Simulation summary

monoclinic K₄Fe₄P₅O₂₀ (Cc, monoclinic) / r2SCAN+U / theoretical energy band gap 0.66 eV
rhombohedral Pt₂IrMg₄ (R3̄m, rhombohedral) / DFT-r2SCAN / volume 17.1 Å^3/atom